Computed values

| compound | space group | case | method | result | lab value |
|---|---|---|---|---|---|
| K3 P2 Rb3 | No. 156 | - | DFT (r2SCAN) | density 2.41 g/cm³; energy above competing phases 2 meV/atom; cohesive energy 1.77 eV/atom | - |
| Co1 N4 V1 Y2 | No. 4 | - | DFT (r2SCAN) | density 6.19 g/cm³; energy above competing phases 95 meV/atom; cohesive energy 5.83 eV/atom | - |
| La2 N2 S2 Si1 | No. 4 | - | r2SCAN+rVV10 | density 4.55 g/cm³; energy above competing phases 247 meV/atom; cohesive energy 5.96 eV/atom | - |
| O5 V2 | No. 62 | - | r2SCAN+rVV10 | density 3.49 g/cm³; energy above competing phases 26 meV/atom; cohesive energy 5.93 eV/atom | O5 V2 (Pmmn): density 3.4 g/cm³ (given as relative density); O5 V2 (orthorhombic, Pmmn): cohesive energy 5.629 eV per atom (atomization energy at 0 K) |
| Cu6 In1 P3 | No. 25 | - | r2SCAN+rVV10 | density 6.44 g/cm³; energy above competing phases 81 meV/atom; cohesive energy 3.87 eV/atom; states at Fermi level 0.34 per eV per atom | - |
| Cu2 O3 Zr1 | No. 2 | - | DFT (r2SCAN) | density 5.88 g/cm³; energy above competing phases 93 meV/atom; cohesive energy 5.70 eV/atom | - |
| Cr1 Mo1 O5 | No. 2 | - | r2SCAN+rVV10 | density 4.09 g/cm³; cohesive energy 5.49 eV/atom | - |
| Fe3CrO6 | Cm | - | r2SCAN+U | density 4.79 g/cm³; energy above competing phases 48 meV/atom | - |
| K3BAs2 | P42/mnm | - | SCAN | density 2.28 g/cm³ | K3BAs2 (monoclinic, C2/c): density 2.464 g/cm³ (calculated from X-ray cell) |
| Ba3 O12 Re2 Sr1 Ti2 | No. 224 | - | DFT (r2SCAN) | density 7.54 g/cm³; energy above competing phases 19 meV/atom; cohesive energy 6.20 eV/atom | - |
| Co1 Pd2 Pt1 | No. 187 | - | DFT (r2SCAN) | density 13.63 g/cm³; cohesive energy 4.65 eV/atom; states at Fermi level 0.964 per eV per atom | - |
| RuCuZn2 | Cmcm | - | DFT (r2SCAN) | density 9.53 g/cm³; energy above competing phases 50 meV/atom; cohesive energy 3.37 eV/atom; states at Fermi level 0.37 per eV per atom | - |
| Zn2Sb2O5 | P21/c | no spin | r2SCAN+U+rVV10 | density 5.47 g/cm³ | - |
| Cu2 O2 Sr1 | No. 141 | - | r2SCAN+rVV10 | density 5.71 g/cm³; energy above competing phases 41 meV/atom; cohesive energy 4.73 eV/atom | density 5.54 g/cm³ (single crystal, X-ray density, X-ray diffraction) |
| Mo1 Ni3 Ti4 | No. 63 | - | DFT (r2SCAN) | density 6.89 g/cm³; energy above competing phases 36 meV/atom; cohesive energy 5.09 eV/atom; states at Fermi level 0.79 per eV per atom | - |
| Rh1 Te4 Zr1 | No. 31 | - | r2SCAN+rVV10 | density 7.04 g/cm³; cohesive energy 4.32 eV/atom; states at Fermi level 0.435 per eV per atom | - |